First-principles data

| formula | system | method | remark | result |
|---|---|---|---|---|
| SnO2 (P42/mnm) with Nb on 3.12% of the Sn sites (8.6×10²⁰ cm⁻³) | periodic array of neutral dopants, at the undoped r2SCAN lattice, no spin-orbit coupling | TASK on r²SCAN geometries | not checked against measurements; dopant states pin the Fermi level, so the carrier count is an estimate | doping-induced valence band edge shift (aligned at the host cores) 0.003 eV; band-unfolding weight of the VBM state 99 %; percentage contribution of niobium to the valence band maximum (VBM) 0.0 %; minority-minus-majority spin splitting of the valence band maximum (VBM) -0.006 eV; change in CBM energy due to doping, with the host atom cores as reference 0.107 eV; spectral weight retained by the conduction band edge 95 % |
| H transfer from NH3* to Me-amd* to form HMe-amd* and NH2* on Ru(0001) | HMe-amd: N,N'-dimethylacetamidine, Me-amd: N,N'-dimethylacetamidinate | optB88-vdW//rev-vdW-DF2 | not checked against measurements | reaction energy E_rxn, non-interacting separate adsorbates 0.23 eV |